Simulation summary

1. BaMnSnSb in No. 63: GGA-PBEsol density of states N(E) averaged over approximately E_F ± 0.2 eV 0.539 states/eV per atom, spin polarisation in the vicinity of the Fermi level -6.61 %, Voigt–Reuss–Hill shear modulus 22.81 GPa, Hill-averaged Young's modulus 59.37 GPa, maximum local spin moment 3.005 μB, VRH Poisson's ratio 0.301
2. Hf₂TaN₃ in No. 71: HLE17 density of states N(E) averaged over approximately E_F ± 0.2 eV 0.329 states/eV per atom
3. WAlB4 in P6/mmm: r2SCAN meta-GGA density of states N(E) averaged over approximately E_F ± 0.2 eV 0.329 states/eV per atom
4. Pd₂AgSn in No. 123: DFT-LDA density of states N(E) averaged over approximately E_F ± 0.2 eV 0.461 states/eV per atom
5. FeNi4 in Immm: r2SCAN meta-GGA density of states N(E) averaged over approximately E_F ± 0.2 eV 0.917 states/eV per atom, spin polarisation in the vicinity of the Fermi level -69.01 %, maximum local spin moment 3.048 μB
6. Pt2NiCuAl2 in R3m, +6.75% shear strain between [1-100] and [11-20]: AM05 density of states N(E) averaged over approximately E_F ± 0.2 eV 0.531 states/eV per atom, strain energy E_s 2.827 meV/atom, tangential stress 0.926 GPa
7. Nb₂CuGe in No. 123: N12 density of states N(E) averaged over approximately E_F ± 0.2 eV 0.424 states/eV per atom, average electron speed at the Fermi level 5.343 10⁵ m/s
8. Au3Cu in Pm-3m, -2% biaxial strain in the (110) plane: WC (remark: doubtful: the k-mesh, or the interpolation on it, may be too coarse) density of states N(E) averaged over approximately E_F ± 0.2 eV 0.295 states/eV per atom, average electron speed at the Fermi level 8.566 10⁵ m/s
9. VMnSi2 in F-43m: r2SCAN meta-GGA (remark: doubtful) density of states N(E) averaged over approximately E_F ± 0.2 eV 0.655 states/eV per atom, average electron speed at the Fermi level 3.399 10⁵ m/s, spin polarisation in the vicinity of the Fermi level 55.02 %, maximum local spin moment 2.461 μB
10. Sr₂Cu in No. 139: DFT-LDA (remark: doubtful) density of states N(E) averaged over approximately E_F ± 0.2 eV 0.942 states/eV per atom, average electron speed at the Fermi level 3.967 10⁵ m/s
11. CdSnAsSb in No. 160, +4.5% uniaxial deformation along [0001], cell otherwise fixed: HSE06 hybrid DFT density of states N(E) averaged over approximately E_F ± 0.2 eV 0.020 states/eV per atom, strain energy E_s 12.33 meV/atom, uniaxial stress σ (positive in tension) 2.467 GPa
12. SbSO in I4/mmm, +2% uniaxial strain along [110]: r2SCAN meta-GGA density of states N(E) averaged over approximately E_F ± 0.2 eV 0.078 states/eV per atom, strain energy E_s 4.119 meV/atom, uniaxial stress σ (positive in tension) 3.723 GPa